{"compound": "alpha-Al2O3", "space_group": "R-3c", "system": "Mo on Al's site, net spin 3 μB at charge 0 and 2 μB at charge -1", "method": "r2SCAN + one-dimensional multiphonon theory with HSE06 coupling", "remark": "the carrier changes its orbital on the way; from an extrapolated curve; such values missed their lab check badly, and real capture can be far faster", "direct multiphonon capture cross-section at 300 K (electron capture at charge 0) [cm²]": 1.1e-16}
{"compound": "isolated Ru adatom at the A-type step (square microfacet) of Re(0001)", "method": "RPBE", "energy at the step's foot relative to the terrace [eV]": -1.022}
{"compound": "defect complex of N_O and F near the interface of amorphous HfO2 on amorphous In2O3", "system": "a-In2O3 side of interface 1, d = 2.3 Å", "method": "DFT-HSE06", "remark": "one site in one model; includes a wider rearrangement of the stack; an unsure charge correction; its depth differs with its charge; not checked against measurements", "binding energy (positive if bound) relative to interstitial F 5.8 Å into the amorphous In2O3 (Fermi level at the VBM of amorphous In2O3) [eV]": 1.85, "binding energy (positive if bound) relative to interstitial F 5.8 Å into the amorphous In2O3 (Fermi level at mid-gap of amorphous In2O3) [eV]": 1.85}
{"compound": "cubic SiC", "space_group": "F-43m, no. 216", "system": "substitutional Be on the Si site at the C-core 90° Shockley partial, Burgers vector 1/6⟨112⟩, line along ⟨110⟩, glide plane (111), core structure: glide set, with the double-period reconstruction, one defect per 12.3 Å of line", "method": "HSE06 on r2SCAN geometries", "remark": "not checked against measurements", "most stable charge state (at the core, Fermi level at mid-gap) [e]": 0.00, "most stable charge state (in the bulk, Fermi level at mid-gap) [e]": -1, "transition level above the bulk valence band (0/-1, at the core) [eV]": 1.19, "transition level above the bulk valence band (-1/-2, at the core) [eV]": 2.06, "transition level above the bulk valence band (0/-1, in the bulk) [eV]": 0.25, "transition level above the bulk valence band (-1/-2, in the bulk) [eV]": 1.24}
{"compound": "amorphous In-Ga-Zn oxide (In:Ga:Zn = 10:1:1)", "system": "O atom (bonded to 4 In; 3.75 Å from the defect) at interstitial H (charge -1; as a hydroxyl; nearest metals Ga at 2.5 Å, In at 2.7 Å, In at 2.9 Å, In at 2.9 Å and In at 2.9 Å)", "method": "DFT-r2SCAN", "remark": "not checked against measurements; a learned potential made the glass; metals trap two of the electrons, and in HSE06 such forms are almost never as stable as charge +1; without the cell's charged background, about 0.2 eV higher per unit of positive charge; with the core hole its sign may differ", "initial-state O 1s binding-energy shift (relative to its element's mean in the defect-free film) [eV]": -0.10, "initial-state O 1s binding-energy shift (relative to the same atom without the defect) [eV]": 0.12}
{"compound": "H loss from SiH2I2* to give SiHI2* and H* on the Si-terminated (112) facet of tetragonal-phase MoSi2 already carrying 8.1 Cl adatoms per nm²", "system": "A = 1.24 nm²", "method": "harmonic transition-state theory on RPBE//rev-vdW-DF2", "remark": "the surface itself rearranges; the layer has a lower arrangement that the search missed; the layer rearranges into a higher form than its reference, and a lower one may exist; may include a further rebuilding of the surface; the reactant is unbound in this method, so this means little", "log10 of the forward rate constant in s⁻¹ (200 °C)": -19.7, "log10 of the forward rate constant in s⁻¹ (300 °C)": -14.1, "log10 of the forward rate constant in s⁻¹ (400 °C)": -10.2}
{"compound": "individual Al adatom at the Zn(0001) B-step with triangular microfacets", "method": "RPBE", "remark": "the same calculation in r2SCAN+rVV10 missed its lab check on barriers; the adatom is metastable, as it's lower once it enters or rearranges the surface; probably depends on the cell's size", "hopping barrier on the upper terrace [eV]": 0.105, "Ehrlich-Schwoebel barrier by a hop (descent saddle less terrace saddle) [eV]": 0.283, "Ehrlich-Schwoebel barrier by exchange (descent saddle less terrace saddle) [eV]": -0.168}
{"compound": "amorphous In-Zn oxide (In:Zn = 5:1)", "system": "In atom (bonded to 5 O; 2.71 Å from the defect) at an O vacancy (charge +2; the missing O was bonded to 3 In; nearest metals In at 2.1 Å, In at 2.1 Å, In at 2.7 Å, Zn at 3.0 Å and In at 3.8 Å)", "method": "DFT-r2SCAN", "remark": "not checked against measurements; a learned potential made the glass; without the cell's charged background, about 0.2 eV higher per unit of positive charge; with the core hole its sign may differ", "initial-state In 1s binding-energy shift (relative to its element's mean in the defect-free film) [eV]": 0.42, "initial-state In 1s binding-energy shift (relative to the same atom without the defect) [eV]": 0.43}
{"compound": "bare AlN(10-10) surface", "system": "C atom (bonded to 3 H and C; one of 2 alike) of intact adsorbed Ru(EtCp)2, surface coverage 0.59 nm⁻²", "method": "PBEsol ΔSCF on r2SCAN+rVV10 geometries", "remark": "its lab check passed, but had no case like this; partly dissociated, with a bond stretched by over 18%", "core-level C 1s binding energy (from the vacuum level of the adsorbate-free surface, calibrated to one measured line) [eV]": 290.32}
{"compound": "amorphous indium zinc oxide with an atomic In:Zn ratio of 1:3", "system": "Zn atom (with a share of the trapped electrons; neighbours O at 1.88, 1.97 and 2.13 Å; nearest metal In at 2.50 Å; 1.91 Å from the defect) at an O vacancy with one H 3.4 Å away (charge -1; as H on metal; the missing O was bonded to 4 Zn; the metals nearest to the vacant site are In at 1.8 Å, Zn at 1.9 Å, Zn at 1.9 Å, Zn at 2.7 Å and Zn at 3.1 Å)", "method": "LAK ΔSCF on r2SCAN geometries", "remark": "not checked against measurements; a learned potential made the glass; it may ionize in a larger cell; metals trap two of the electrons, and in HSE06 such forms are almost never as stable as charge +1; without the cell's charged background, about 0.2 eV higher per unit of positive charge", "core-level Zn 2p binding-energy shift (relative to its element's mean in the defect-free film) [eV]": 0.00}
{"compound": "sphalerite ZnSe", "system": "V_Zn–V_Zn pair, charge -2, atom: Se with 1 Se at 2.44 Å and 2 Zn at 2.49 Å, 1.9 Å from the defect", "method": "HSE06 ΔSCF on r2SCAN geometries", "remark": "such values missed their lab check, which had only other elements", "core-level Se 3d binding-energy shift (relative to the perfect crystal) [eV]": -0.09}
{"compound": "a-Al2O3/a-In3GaZn2O8 stack", "system": "O atom (bonded to 2 Al at 1.70 to 1.72 Å with an angle of 145°; 2.6 Å from the defect's centre; 1.8 Å into the amorphous Al2O3 from the interface) at an O vacancy (charge 0; 0.6 Å into the amorphous In3GaZn2O8 from the interface) in a stack", "method": "r2SCAN ΔSCF on HSE06 geometries", "remark": "atoms' shifts narrowly missed their lab check; one small model of the interface", "core-level O 1s binding-energy shift (relative to the same atom without the defect) [eV]": 0.06}
{"compound": "reaction Hf(N(CH3)2)3(NH3)(Cp)* → Hf(HN(CH3)2)(N(CH3)2)2(NH2)(Cp)* on Hf/N-terminated HfN(100)", "method": "rev-vdW-DF2", "remark": "this method puts whole depositions too far uphill", "reaction energy (each species adsorbed separately) [eV]": -0.80}
{"compound": "a single P adatom on bare monoclinic HfO2(-111)", "method": "r2SCAN+rVV10", "distance to the nearest O atom (at the easiest hop's saddle) [Å]": 2.22, "height above the clean surface's outermost atom (at the easiest hop's saddle) [Å]": 0.68, "Bader charge (at the easiest hop's saddle) [e]": -0.04, "magnitude of its Hirshfeld spin moment (at the easiest hop's saddle) [μB]": 0.67}
{"compound": "AgBiP2Se6 monolayer isostructural with monolayer CuInP2S6", "system": "relaxed from a polar start, dipole pointing up", "method": "r2SCAN+rVV10", "remark": "not checked against measurements", "thickness between its outer atomic planes [Å]": 3.58, "out-of-plane 2D polarization (positive upward) [pC/m]": 0.690, "electrostatic potential step (vacuum above minus below) [V]": 0.078}
{"compound": "F-covered α-quartz SiO2(0001) at 9.7 F nm⁻²", "system": "etch step (*O)2SiF2 + Cl(g) → (*O)SiClF2 + *O• (Cl• breaking the Si-O back bond, from the Si side), cell area 1.44 nm²", "method": "r2SCAN+rVV10", "remark": "this method missed its lab check on barriers; semilocal DFT tends to lower or remove radicals' barriers", "activation barrier (from the adsorbed state) [eV]": 1.40, "reverse barrier [eV]": 0.21, "overall barrier (largest rise from any state to a later one) [eV]": 1.40}
{"compound": "trigonal Al3Ni2", "space_group": "P-3m1, no. 164", "system": "freestanding 0.42 nm (10-10) film, conduction along [1-210] at 300 K, 4 layers of atoms, each face ending in aluminum", "method": "DFT-r2SCAN", "remark": "not checked against measurements; very sensitive to the Fermi level", "ballistic conductance per width [G₀/nm]": 2.14, "ballistic conductance per cross-sectional area [×10¹⁵ S/m²]": 0.399, "ratio to the bulk's ballistic conductance per area": 0.702, "ratio to the bulk's conductivity (at the same constant relaxation time)": 0.482}
{"compound": "gaseous SiH2I2", "system": "name: diiodosilane", "method": "G0W0@ωB97X-D3(BJ)//ωB97X-D3(BJ)", "binding energy of occupied level 7 (counted from the highest, with levels of like energy grouped) [eV]": 17.7}
{"compound": "gas-phase dissociation Sc(iPr)Cl2⁻ (rearranged) → ScCl2 + iPr⁻", "method": "ωB97M-V//ωB97X-D3(BJ)", "remark": "not checked against measurements; unsure, as CCSD(T) disagrees", "dissociation energy at 0 K [eV]": 4.14}
{"compound": "2H-MoSe2", "space_group": "P63/mmc", "system": "Be on Mo's site", "method": "DD-RSH-CAM", "transition level above valence band (0/-1) [eV]": 0.23, "transition level below conduction band (0/-1) [eV]": 1.16, "transition level above valence band (-1/-2) [eV]": 1.02, "transition level below conduction band (-1/-2) [eV]": 0.37}
{"compound": "conversion of surface-bound cyclo[C(CH3)(SiH2)CHCHCHCH] to surface-bound cyclo[C(CH3)(SiH)CHCHCHCH] and one hydrogen adatom on the scandium/silicon-terminated (010) face of ScSi (cell edges c < a < b)", "method": "RPBE//rev-vdW-DF2", "activation barrier from the adsorbed reactant [eV]": 0.63}
{"compound": "gaseous AsMe2(OtBu)", "system": "name: (tert-butoxy)dimethylarsine", "method": "CCSD(T)//ωB97X-D3(BJ)", "remark": "not checked against measurements; the ion is at best metastable", "adiabatic electron affinity [eV]": -0.63, "anion vertical detachment energy [eV]": 1.06}
{"compound": "an intermediate of the gas-phase ligand exchange Ta(CH3O)5 + SiH3N(CH3)2 → Ta(N(CH3)2)(CH3O)4 + SiH3OCH3", "system": "singlet, with both the old and the new bonds", "method": "PW6B95-D3(BJ)//ωB97X-D3(BJ)", "remark": "not checked against measurements", "enthalpy at 298 K relative to the separated reactants [kJ/mol]": -65.7}
{"compound": "unsupported 6-cation-layer Hf0.5Zr0.5O2 (-111) slab cleaved from the monoclinic P21/c phase", "system": "Hf and Zr in alternate planes, with 2 H2O taken up on each face, doped with 1 Ge for Hf per 44 Å² cell, dopants in the outermost cation layer at the face with the higher vacuum level before doping", "method": "PBEsol on r2SCAN+rVV10 geometries", "remark": "not checked against measurements; includes a lasting rearrangement of the host; sensitive to the arrangement of H", "change on doping in the vacuum-level step (face with the higher vacuum level before doping minus face with the lower vacuum level before doping) [eV]": -0.45}